Simulation summary

We ran RPA@r²SCAN on Be3CuS4 (P-43m) and found that its ΔH_f is -1.01 eV per atom.